Calculations on WOBr4 (I4) with r2SCAN and r2SCAN+rVV10 yield a max. EO coefficient r$_{ij}$ of 18.3 pm/V, a maximum electro-optic figure of merit n³r of 226 pm/V and a largest n³r divided by the dielectric constant along the field of 27.7 pm/V.